First-principles data

According to r2SCAN, the (031) surface plane of NiPt2Si6 in Immm (NM calculation) has a surface energy of 0.9 J/m2. According to r2SCAN+rVV10, the (211) surface plane of Cu2BeSnTe4 in I-4 (remark: may be polar) has a surface energy of 0.6 J/m2. According to r2SCAN, the (001) surface plane of Mn3Rh4Pd2Ga2Ge in P2_1/m has a surface energy of 1.1 J/m2. At the r2SCAN+rVV10 level, the (100) surface plane of Mn6Ti8O25 in Pm-3m (remark: may be polar) shows a surface energy of 1.1 J/m2.